First-principles data

Q: What does r2SCAN give for F6NiRbSb (P3) (remark: without LO-TO splitting)?
A: The maximum zone-center phonon frequency (no LO-TO splitting) is 472 1/cm.

Task: estimate the SCAN+rVV10 result for SSc2Se (R3m).
Answer: volume 19.1 Å³/atom